With PBEsol ΔSCF on r2SCAN+rVV10 geometries, we obtain for a surface Al atom (bonded to 3 O, and to N of the adsorbate; 0.3 Å above the adsorbate-free surface's top heavy atom; one of 2 alike) beside intact adsorbed SiMe2(NMe2)2 on pristine α-Al$_{2}$O$_{3}$(0001) (surface concentration Γ = 0.73 nm⁻²) (remark: its lab check passed, but had no case like this; at best metastable, as a reacted form is lower) an Al 2p3/2 chemical shift referenced to the substrate's own Al 2p3/2 line of -0.29 eV.